Computed values

formula	space group	theory	remark	highest Γ-point phonon frequency [cm⁻¹]
Li1 Rb1 S2 Zn1	I-4m2	PBEsol	without LO-TO splitting	426
InTlBi2	I-42d	r2SCAN	without LO-TO splitting	139